Simulation summary

1. SrTiN2 (001) grown on Si (111), lattice match 3: r²SCAN+rVV10 with HSE06 band edges valence offset (film less substrate) -0.351 eV, conduction offset (film less substrate) 0.451 eV
2. SrF2 (111) grown on SiO2 (001) [I-42d]: r²SCAN+rVV10 with HSE06 band edges valence offset (film less substrate) -0.228 eV, conduction offset (film less substrate) 1.02 eV
3. I-42d CuGaSe2(110) on Pnma CaTiO3(001): r²SCAN+rVV10 with HSE06 band edges valence offset (film less substrate) 3.05 eV, conduction offset (film less substrate) 0.488 eV
4. Y2O3 (110) grown on MgS (100): r²SCAN+rVV10 with HSE06 band edges valence offset (film less substrate) -2.33 eV, conduction offset (film less substrate) -0.490 eV
5. Cu3TaSe4 (110) grown on BaSnO3 (110), lattice match 2: r²SCAN+rVV10 with HSE06 band edges valence offset (film less substrate) 2.58 eV, conduction offset (film less substrate) 2.39 eV
6. hexagonal MoS2 (0001) grown on Li3NbO4 (110): r²SCAN+rVV10 with HSE06 band edges valence offset (film less substrate) 1.52 eV, conduction offset (film less substrate) -2.51 eV
7. cubic ZrO2 (111) grown on PtS2 (0001): r²SCAN+rVV10 with HSE06 band edges valence offset (film less substrate) -1.45 eV, conduction offset (film less substrate) 2.34 eV
8. ScAlN2 (100) [wurtzite (11-20)] grown on HgCdTe2 (100) [zincblende (110)]: r²SCAN+rVV10 with HSE06 band edges valence offset (film less substrate) -0.653 eV, conduction offset (film less substrate) 3.12 eV